Calculated properties

GaN: GaN with 1 C, 1 Mg and 1 H added, and 1 Ga and 2 N removed, structure ab5ad5 / PBEsol / energy relative to the starting structure -1.62 eV
chalcopyrite NaPN2 in I-42d, no. 122 / hybrid DFT (HSE06) / calculated energy band gap 6.16 eV
Cs2BeSiO4 in F-43m, no. 216 / hybrid DFT (HSE06) / calculated energy band gap 7.13 eV
Li6Sr3Ta2O11 in Pmma, no. 51 / DFT (r2SCAN) / formation enthalpy -2.81 eV/atom
Cs2PdPt2S4(001) surface in Fmmm, no. 69 / r2SCAN+rVV10 / VBM depth below vacuum 3.28 eV
1e15 cm⁻³ doped Al3InAs4 of thickness 1.15 µm / PBE bands matched to HSE06, with golden-rule ionisation and PBE phonon scattering in an energy-diffusion equation / E-field for a hole avalanche coefficient βp of 10⁴ cm⁻¹ 0.545 MV/cm
Heusler Ni2HfGa / DFT (r2SCAN) / net magnetic moment μ 0.00 μB/atom
Rh3AsTe3 in Cm, no. 8 / DFT (PBE) / average volume per atom 21.2 Å^3/atom